We ran LDA on B2 LuAu (-2% biaxial strain in the (111) plane) and found that its N(E) within ~0.2 eV of EF is 0.488 states/eV per atom and its Fermi-surface average of vF is 7.055 10⁵ m/s.

We ran PBE+U on ZrMo2O8 in C2/c (+3% biaxial strain in the (010) plane, other dimensions held) and found that its calculated direct band gap is 3.114 eV.

When Ba2ZrTiO6 in Fm-3m is calculated with MACE-MPA-0 (machine-learned potential), the E − E(P4/mmm) is -17.45 meV per atom.

We ran PBEsol on Ba2AlTaO6 in Fm-3m and found that its electron effective mass is 0.84 m_e.

When PbCdS2 in P3m1 (at 2 GPa) is calculated with HSE06, the calculated direct band gap is 2.564 eV.

When In2GeSiO7 in Cm (+2.4% biaxial strain in the (001) plane) is calculated with PBEsol, the V/N is 12.8 Å³ per atom.

When InAl2N3 in Cc is calculated with revPBE, the electron effective mass is 0.24 m_e.

When TaPtSe4 in P2/m is calculated with PBE+D3(BJ), the V/N is 21.7 Å³ per atom.

We ran PET-MAD-S 1.6 (machine-learned potential) on ordered GaAs0.25P0.75 in P-43m and found that its ΔHf is -0.49 eV atom⁻¹.

When Bi4NO4Br in C2/m (-4.5% uniaxial strain along [010], other dimensions held) is calculated with PBE, the energy relative to the unstrained structure is 17.51 meV per atom and the uniaxial normal stress (compression negative) is -6.560 GPa.

When B2 CuZr (+0.8% uniaxial strain along [110]) is calculated with EAM (force field), the energy relative to the unstrained structure is 0.540 meV per atom and the uniaxial normal stress (compression negative) is 1.279 GPa.

When a sheet of InSbTe3 (-0.75% biaxial strain in its plane) is calculated with PBE (remark: doubtful), the E_vac − E_CBM is 4.50 eV.

When Li8HfO6 in R-3 (+2% biaxial strain in the (0001) plane) is calculated with PBE, the cell parameter a is 5.602 Å, the length of lattice vector c is 15.30 Å, the density ρ is 3.953 g/cm^3, the mean nearest-neighbour distance is 1.970 Å, the minimum first-shell coordination distance d_min of O is 1.928 Å and the largest O–ligand distance in the first coordination shell is 2.145 Å.

When ordered Mg0.5Hg0.5Te in P3m1 is calculated with WC, the θD from elastic constants is 143.2 K.

When HfNbN2 in P4/mmm is calculated with PET-OMat-S (machine-learned potential), the V/N is 11.3 Å³ per atom.

We ran r2SCAN on NaFeNb2O6 in P4/mmm (at 10 GPa) and found that its magnetization M is 0.32 μB per atom.

When ordered AlP0.5Sb0.5 in R-3m is calculated with PBEsol, the N(EF) is 0.359 states/eV per atom.

When MoPt in P-6m2 (-1% biaxial strain in the (0001) plane) is calculated with PBEsol, the V/N is 14.8 Å³ per atom.

When SbFeO2F2 in C2/c (at 6 GPa) is calculated with LDA, the magnetization M is 0.00 μB per atom.

When MoSTe in Pm is calculated with r2SCAN (remark: doubtful: it includes the strain energy of another functional's geometry), the ΔHf is -0.59 eV atom⁻¹.

We ran PBEsol on Ti8C5 in R-3m (at 4 GPa) and found that its N(E) within ~0.4 eV of EF is 0.496 states/eV per atom.

We ran PET-MAD-S 1.6 (machine-learned potential) on ordered CdS0.625Se0.375 in Pm and found that its V/N is 26.6 Å³ per atom.

When GeSi2C2Sn in P3m1 is calculated with PET-OMat-S (machine-learned potential) (remark: doubtful: it includes the strain energy of another functional's geometry), the ΔHf is 0.09 eV atom⁻¹.

When CoFeTiO5 in Cm is calculated with r2SCAN (remark: doubtful: it includes the strain energy of another functional's geometry), the ΔHf is -2.01 eV atom⁻¹.